First-principles data

Formula & Space group & Case & Functional & Remark & a_iso(⁹¹Zr) [MHz] \\
\hline
monoclinic ZrO2 & P21/c & N on O's site next to Nb on Zr's site, charge -1, spin 1/2, on the O site with 4 Zr at a mean 2.21 Å, about C1 symmetry, nucleus: Zr with 6 O at 2.07 to 2.31 Å and 1 N at 2.19 Å, 3.34 Å from the atom with the most spin & DD-PBE0 on HSE06 geometries & hardly checked against measurements for such a metal; the isotropic part is numerically unsure by about 3 MHz; the isotropic part lacks core polarization & -4.64 \\